Simulation summary

PET-OMAD-S+D3(BJ) (machine-learned potential) predicts that CdMg2ZnSe2Te2 (Cmm2) has a volume of 27.7 Å³/atom.
GGA-PBEsol gives Nb2TaCN2 (I4mm) a formation energy of -1.00 eV/atom.
GGA-PBE gives an ordered Hf0.5Zr0.5O2(001) slab (P-421m) (19.3 Å thick film) an ionization energy of 5.54 eV.
PBE+D3(BJ) predicts that a sheet of PdTiMoS6 (Cm) (2 layers) has a mean distance to the nearest neighbour of 2.383 Å, a height between the outermost atoms of 9.264 Å and a mean spacing of the layers of 5.624 Å.